Simulation summary

Task: estimate the PBE result for HfGeO<sub>4</sub> (Pmmn, No. 59) (at the lattice parameters of HfZrO<sub>4</sub>).
Answer: average nearest-neighbor distance ⟨d<sub>NN</sub>⟩ 2.013 Å and average distance from the Ge site to its 4 nearest neighbors 1.994 Å

In the lab, HfO2 (phase not stated) shows a smallest direct gap of 5.9 eV.
Task: estimate the GLLB-SC result for rutile HfO<sub>2</sub>.
Answer: calculated minimum vertical band gap 7.007 eV